DFT results

Compound  Case  Functional  Remark  Ga 2p3/2 chemical shift referenced to the substrate's own Ga 2p3/2 line [eV]
bare a-InGaZnO<sub>4</sub>  surface Ga atom (bonded to 3 O, and to Cl of the adsorbate; 1.9 Å below the adsorbate-free surface's top heavy atom) beside reacted SiH2Cl2 (split into ClH2Si (on O and Zn) and Cl (on Ga)), coverage 0.86 per nm²  PBEsol ΔSCF on r2SCAN+rVV10 geometries  its lab check passed, but had no case like this; one small patch, and a learned potential made the glass; other products may be lower  0.33